{"formula": "HfV2In", "sg": "P4/mmm", "xc": "r²SCAN", "remark": "not the ground state; doubtful", "energy of formation [eV per atom]": 0.12}
{"formula": "SnMoSSe3", "sg": "Pm", "xc": "r2SCAN-L", "remark": "doubtful: it includes the strain energy of another functional's geometry", "energy of formation [eV per atom]": -0.41}
{"formula": "Al3GaS4F4", "sg": "P3m1", "xc": "GAM", "remark": "doubtful: it includes the strain energy of another functional's geometry", "energy of formation [eV per atom]": -1.63}
{"formula": "PdPtGe", "sg": "P63mc", "xc": "LDA", "energy of formation [eV per atom]": -0.43}
{"formula": "Cd2InSbO6", "sg": "R3", "xc": "r²SCAN", "energy of formation [eV per atom]": -1.60}
{"formula": "Mn2CuPb", "sg": "F-43m", "xc": "GGA-PBEsol", "energy of formation [eV per atom]": 0.41}
{"formula": "CaPt2GaSi", "sg": "P4/nmm", "xc": "SOGGA", "energy of formation [eV per atom]": -0.94}
{"formula": "Zr2NbSe3Te3", "sg": "P3m1", "xc": "rev-vdW-DF2", "energy of formation [eV per atom]": -0.94}
{"formula": "Mg3CuTi4N8", "sg": "P1", "xc": "PET-MAD-S 1.6 (machine-learned potential)", "energy of formation [eV per atom]": -1.36}
{"formula": "PbO2", "sg": "Pnma", "xc": "LDA", "remark": "doubtful: it includes the strain energy of another functional's geometry", "energy of formation [eV per atom]": -1.16, "experiment": "PbO2 (plattnerite, P42/mnm): formation enthalpy -277.4 kJ/mol, or -0.9584 eV/atom (298.15 K)"}
{"formula": "Zr2MnIr2NiAl2", "sg": "P-4m2", "xc": "GGA-PBEsol", "energy of formation [eV per atom]": -0.70}
{"formula": "Si20H46N2O2Zn2", "sg": "P-1", "xc": "r2SCAN+D3(BJ)", "energy of formation [eV per atom]": -0.11}
{"formula": "Sc3Pd2Sn4", "sg": "P-6", "xc": "rMS-RPBEl", "energy of formation [eV per atom]": -0.73}
{"formula": "Hf2TiSe3Te3", "sg": "P3m1", "xc": "r2SCAN+rVV10", "remark": "doubtful: it includes the strain energy of another functional's geometry", "energy of formation [eV per atom]": -1.21}
{"formula": "YInPt2O7", "sg": "Imma", "xc": "LDA", "remark": "doubtful: it includes the strain energy of another functional's geometry", "energy of formation [eV per atom]": -1.96}
{"formula": "NbSn2PtSe8", "sg": "P2/m", "xc": "HSE06+D3(BJ)", "remark": "doubtful: it includes the strain energy of another functional's geometry", "energy of formation [eV per atom]": -0.47}
{"formula": "MnNi2Al3", "sg": "P4/mmm", "xc": "PET-OMat-S (machine-learned potential)", "energy of formation [eV per atom]": -0.54}
{"formula": "Cu4In2SnSb", "sg": "Pm", "xc": "MACE-MPA-0 (machine-learned potential)", "energy of formation [eV per atom]": 0.04}
{"formula": "Rb3K2HgSb2", "sg": "R-3m", "xc": "PET-OMAD-S (machine-learned potential)", "energy of formation [eV per atom]": -0.37}
{"formula": "Lu3ZnN", "sg": "P4/mmm", "xc": "r²SCAN", "energy of formation [eV per atom]": -0.86}
{"formula": "LaCuAl", "sg": "P-6m2", "xc": "GGA-PBEsol", "energy of formation [eV per atom]": -0.28}
{"formula": "Pb3Hg3S2Te4", "sg": "P4mm", "xc": "PET-OMat-S (machine-learned potential)", "energy of formation [eV per atom]": -0.18}
{"formula": "Cr4Ga", "sg": "I4/m", "xc": "r²SCAN", "remark": "doubtful: the reference from which the result counts may be unsound", "energy of formation [eV per atom]": 0.19}
{"formula": "Cd5MgSTe5", "sg": "Pmm2", "xc": "PET-OMat-S (machine-learned potential)", "energy of formation [eV per atom]": -0.55}
{"formula": "ScAu6Bi", "sg": "P4/mmm", "xc": "GGA-PBEsol", "energy of formation [eV per atom]": -0.25}
{"formula": "Ga3As2Se", "sg": "P-3m1", "xc": "GGA-PBEsol", "energy of formation [eV per atom]": -0.21}
{"formula": "K2CuCl3", "sg": "I4/mmm", "xc": "LDA", "remark": "doubtful: it includes the strain energy of another functional's geometry", "energy of formation [eV per atom]": -1.40}
{"formula": "A15 V3Pd", "sg": "Pm-3n", "xc": "r2SCAN+rVV10", "energy of formation [eV per atom]": -0.15}
{"formula": "In6AlN3As4", "sg": "R3m", "xc": "HSE", "remark": "doubtful: it includes the strain energy of another functional's geometry", "energy of formation [eV per atom]": 0.22}
{"formula": "YInS2", "sg": "R-3m", "xc": "SCAN+rVV10", "energy of formation [eV per atom]": -1.67}
{"formula": "Sn3Se2Te", "sg": "P-3m1", "case": "initial symmetry P3m1", "xc": "r2SCAN+rVV10", "energy of formation [eV per atom]": -0.38}
{"formula": "Sr3Bi2", "sg": "R-3", "xc": "r²SCAN", "energy of formation [eV per atom]": -1.12}